{"compound": "Ca2ZrSnN4", "space_group": "R-3m", "method": "r²SCAN+rVV10", "bulk modulus K [GPa]": 170}